BCl₃ on clean amorphous HfO₂ (adsorbed without dissociation, 0.84/nm²) was studied in ωB97M-V//r2SCAN+rVV10 (remark: not checked against measurements; one small patch, and a learned potential made the glass; at best metastable, as a reacted form is lower in r2SCAN+rVV10), where its adsorption energy, defined as E(adsorbate/surface) − E(surface) − E(free adsorbate) equals -2.39 eV.
an extra V atom in amorphous Ni55W45 (relaxed from the largest voids, mean over sites) was studied in r2SCAN meta-GGA (remark: a learned potential made the glass), where its electrons lost by V at the lowest-barrier hop's transition state (Bader analysis) equals 0.85 e, its volume of the Bader basin of V at the easiest hop's saddle equals 9.9 Å3, its magnetic moment on V at the transition state for the lowest-energy-barrier hop equals 0 μB and its nearest-neighbour distance of V at the saddle point of the lowest-barrier hop equals 2.28 Å.
Within DD-PBE0 on HSE06 geometries, a nearest-neighbor N_O–Y_Ti pair in anatase (titania) (charge +1, spin 1/2, about Cs symmetry, nucleus: O with 3 Ti at 1.91 to 1.99 Å, 2.7 Å from the atom with the most spin, mean of 2 alike) (remark: the sign means little, as η is near 1) is found to have a CQ(¹⁷O) of -0.91 MHz.
Within harmonic transition-state theory on optB88-vdW//rev-vdW-DF2, the elementary step BH₃* → BH₂* + H* on Br-covered Mo(321) with 7.2 preadsorbed Br atoms per nm² (slab area 1.11 × 10⁻¹⁴ cm² per cell) (remark: the same calculation in rev-vdW-DF2 missed its lab check on clean surfaces' barriers; any barrier to entering the layer is left out) is found to have a log10 of the probability of reaction per impinging gas molecule at 300 °C, provided the layer does not block it of 0.0.
Within HSE06 on r2SCAN geometries, an O atom (bonded to 1 In, 1 Ga and 1 Zn; 2.79 Å from the defect) at an O vacancy holding two H (charge 0; as two H on metals; the missing O was bonded to 1 In and 2 Ga; nearest metals Ga at 2.0 Å, In at 2.1 Å, Ga at 2.5 Å, In at 3.0 Å and Ga at 3.4 Å) in amorphous In-Ga-Zn oxide (In:Ga:Zn = 2:3:1) (remark: such values missed their lab check; a learned potential made the glass) is found to have a NQCC C_Q for ¹⁷O of 5.13 MHz.
gaseous NbO2Br (name: bromodioxoniobium) was studied in G0W0@ωB97X-D3(BJ)//ωB97X-D3(BJ) (remark: not checked against measurements), where its binding energy of occupied level 1, counted from the highest, with levels of like energy grouped equals 11.1 eV, its binding energy of occupied level 2, counted from the highest, with levels of like energy grouped equals 11.3 eV, its binding energy of occupied level 3, counted from the highest, with levels of like energy grouped equals 11.9 eV, its binding energy of occupied level 4, counted from the highest, with levels of like energy grouped equals 12.6 eV, its binding energy of occupied level 5, counted from the highest, with levels of like energy grouped equals 13.1 eV and its binding energy of occupied level 6, counted from the highest, with levels of like energy grouped equals 13.4 eV.
Within r2SCAN meta-GGA, GeTe (germanium monotelluride) in R3m (polar rhombohedral structure, in compression along [10-10], other stresses relaxed) is found to have a true stress in compression at 0.8% strain of 0.57 GPa, a true stress in compression at 2% strain of 1.35 GPa, a true stress in compression at 4% strain of 2.68 GPa, a true stress in compression at 6% strain of 3.88 GPa and a true stress in compression at 8% strain of 4.59 GPa.
Within r2SCAN ΔSCF on r2SCAN+rVV10 geometries, a C atom (bonded to 3 H and Ga, and to Ta of the surface; one of 2 alike) of intact adsorbed GaMe3 on clean c-TaN(100) with a distorted structure (at a coverage of 0.65/nm²) (remark: its lab check passed, but had no case like this; the thin slab distorts; the surface is metastable, as it has a lower form; the slab is probably too thin, so it may be 0.4 eV off) is found to have a BE(C 1s) relative to the Fermi edge with single-line experimental calibration of 284.81 eV.
Within HSE06 ΔSCF on r2SCAN geometries, a nearest-neighbor Mg_Ga–Sc_Ga pair in GaN (gallium(III) nitride) (charge -1, atom: Mg with 4 N at 2.03 Å, part of the defect) (remark: such values missed their lab check, which had only other elements; the frozen core may make Mg's shifts 10 to 20% too large) is found to have a Mg 2p core-level binding energy shift relative to substitutional Mg on the Ga site in charge state -1 of 0.02 eV.
interstitial C close to the interfaces between SiO₂ and both polar basal faces of 4H-SiC (model 3) (0.9 Å into the amorphous SiO2 from interface 1, the Si face, (0001), of 4H-SiC against SiO2, bonded to 1 C + 1 H at charge +2, bonded to 1 C + 1 H + 1 Si at charge -2) was studied in HSE06 hybrid DFT (remark: one site in one model; the defect moves or rebonds away from this site; this method missed its lab check), where its trap energy ET − EV for the +1/0 transition, with respect to the a-SiO₂ valence band equals 3.54 eV and its conduction band minimum of amorphous SiO₂ minus the (+1/0) charge transition level equals 3.93 eV.
Within binary-encounter-Bethe (BEB) theory on G0W0 levels//ωB97X-D3(BJ), gaseous NCl3 (name: nitrogen trichloride) (remark: not checked against measurements) is found to have a total electron impact ionisation cross-section at 100 eV of 11.4 Å², a total electron impact ionisation cross-section at 200 eV of 8.94 Å², a total electron impact ionisation cross-section at 500 eV of 5.17 Å² and a total electron impact ionisation cross-section at 1000 eV of 3.11 Å².
A nearest-neighbor Zn_Cu–Hᵢ pair in cuprite (copper(I) oxide) (charge 0, C1 but nearly Cs symmetry, local vibrational mode: the 2nd highest of 3) was studied in PBEsol at r2SCAN's lattice (remark: the structure may be metastable in r2SCAN), where its harmonic frequency equals 780 cm⁻¹.
A Clᵢ center in Mo₂C (dimolybdenum carbide) in Pbcn (1 bar Cl₂ atmosphere, in the absence of compound formation) was studied in RPBE on rescaled r2SCAN geometries (remark: not checked against measurements; the lowest interstitial has a host atom off its site, which may take a high barrier to reach; in the undisturbed crystal it would dissolve less, bind to vacancies more strongly and perhaps move faster), where its base-10 logarithm of the solid solubility of chlorine at 100 °C in atoms per matrix atom equals -77.7, its base-10 logarithm of the solid solubility of chlorine at 400 °C in atoms per matrix atom equals -45.4 and its base-10 logarithm of the solid solubility of chlorine at 800 °C in atoms per matrix atom equals -30.3.
Within r2SCAN+rVV10, the reaction Si-O + CH3OH → Si-OCH3 + H-O of one molecule with one Si-O bond in amorphous SiOCN with 11 at.% H (Si₄₀O₄₀N₁₈C₁₀H₁₄ model) (reactant complex at a single typical site: bond length 1.64 Å, Si under attack with 2 O and 2 C neighbors, departing O with 2 Si neighbors and a bond angle of 120°) (remark: the glass is a bond-switching model) is found to have a separation between the Si under attack and the departing O of 1.64 Å, an interatomic distance from the attacked Si center to the O of the reacting molecule of 5.40 Å, a distance between the O of the molecule and the transferred H of 0.97 Å and a separation between the departing oxygen and the hydrogen being transferred of 3.94 Å.
Within HSE06 hybrid DFT, a Pd_Al center in alpha-aluminum oxide in R3̄c (charge -2, spin 1/2, about C1 symmetry, nucleus: O with 3 Al at 1.78 to 1.89 Å and 1 Pd at 2.07 Å, 2.07 Å from the atom with the most spin) is found to have a principal component of A(¹⁷O) with the smallest absolute value of -28.7 MHz, an intermediate-magnitude principal value of the ¹⁷O hyperfine tensor of -28.9 MHz, a principal component of A(¹⁷O) with the largest absolute value of -64.0 MHz and a core contribution to the ¹⁷O Fermi contact term of 8.60 MHz.
Within HSE06 on r2SCAN+rVV10 geometries, a bilayer of H-MoSeTe (Te-Mo-Se from the bottom) on H-MoSeTe (Se-Mo-Te from the bottom) in AbA CbC stacking (sites lettered from the bottom, anions in capitals) (remark: not checked against measurements) is found to have a calculated energy gap of 1.7 eV.
Zr-doped GaN (P63mc, 2.78% of Ga sites substituted, 1.2×10²¹ cm⁻³) (periodic neutral impurities, r2SCAN lattice of the undoped host) was studied in r2SCAN meta-GGA (remark: not checked against measurements), where its spin-orbit-induced change in the band-filling energy EF − Ec of the undoped host at equivalent rigid-band electron doping equals 0.000 eV.
the gas-phase dissociative ionization e⁻ + Te(OH)(OtBu) → Te(OH) + OtBu⁺ (rearranged) + 2 e⁻ was studied in B2GP-PLYP-D3(BJ)//ωB97X-D3(BJ) (remark: not checked against measurements), where its minimum energy thermochemically required for the reaction at 0 K equals 8.32 eV.
interstitial O in amorphous In-Ga-Zn oxide (In:Ga:Zn = 5:1:6) (mean over sites) was studied in DD-PBE0 + transition-state theory with r2SCAN prefactors (remark: a learned potential made the glass; not checked against measurements; it may sooner change its charge at some sites; a lower hop is often missed), where its log10 of the lowest-barrier jump rate of the surplus oxide ion, s⁻¹, charge state -2, T = 100 °C equals 2.5, its log10 of the lowest-barrier jump rate of the surplus oxide ion, s⁻¹, charge state -2, T = 250 °C equals 5.4 and its log10 of the lowest-barrier jump rate of the surplus oxide ion, s⁻¹, charge state -2, T = 400 °C equals 7.0.
the transition state of the gas-phase protolysis Rh(CH2CHCHCH2)Cp + HBr → Rh(CH2CHCHCH2)Br + CpH (singlet-state reaction) was studied in ωB97X-D3(BJ), where its forming H–C bond length equals 1.21 Å and its Mayer bond order (MBO) of the H–C bond being formed equals 0.66.
Within r2SCAN meta-GGA, an O atom (bonded to 2 In and 1 Ga; 3.46 Å from the defect) at interstitial H (charge -1; as a hydroxyl; nearest metals Ga at 2.4 Å, Ga at 2.4 Å, In at 3.0 Å, In at 3.0 Å and Zn at 3.3 Å) in amorphous oxide with a metal composition of In:Ga:Zn = 3:1:1 (remark: not checked against measurements; a learned potential made the glass; metals trap two of the electrons, and in HSE06 such forms are almost never as stable as charge +1; includes a lasting rearrangement of the glass; without the cell's charged background, about 0.2 eV higher per unit of positive charge; with the core hole its sign may differ) is found to have a ΔEB(O 1s, initial state) with respect to the pristine-film O average of 0.19 eV and an O 1s binding energy shift without final-state effects, relative to the same atom in the absence of the defect of -0.03 eV.
Within PBE0-D3(BJ)//ωB97X-D3(BJ), the gas-phase ion-pair formation e⁻ + NbO(OH)(OiPr)2 → NbO(OiPr)2⁺ + OH⁻ + e⁻ (remark: not checked against measurements) is found to have a minimum energy thermochemically required for the reaction at 0 K of 10.25 eV.
Within r2SCAN meta-GGA, an O atom (bonded to 2 In and 2 Zn; 3.77 Å from the defect) at an O vacancy (charge +2; the missing O was bonded to 1 In and 3 Zn; nearest metals Zn at 1.8 Å, Zn at 2.0 Å, Zn at 2.2 Å, In at 2.4 Å and Ga at 3.5 Å) in amorphous In-Ga-Zn oxide (In:Ga:Zn = 1:1:4) (remark: not checked against measurements; a learned potential made the glass; without the cell's charged background, about 0.2 eV higher per unit of positive charge; with the core hole its sign may differ) is found to have a ΔEB(O 1s, initial state) with respect to the pristine-film O average of 0.51 eV and an O 1s binding energy shift without final-state effects, relative to the same atom in the absence of the defect of -0.29 eV.
An ordered monolayer of the alcohol C10H5F17O (R-OH → RO* + ½ H2, R = 1H,1H,2H,2H-perfluorodecyl) on adsorbate-free RuAl(110) (2.28 molecules per square nanometre, with 2 in the computational cell) was studied in rev-vdW-DF2 (remark: this kind of calculation missed its lab check; r2SCAN+rVV10's magnetism here may be an artefact), where its film thickness from the topmost atom of the uncoated substrate to the topmost atom of the monolayer, ignoring hydrogen equals 10.4 Å.